Computed values

compound & space group & functional & volume per atom [A^3/atom] \\
\hline
BaSrGa6AlIn & Imm2 & PET-MAD-S 1.6 (machine-learned potential) & 23 \\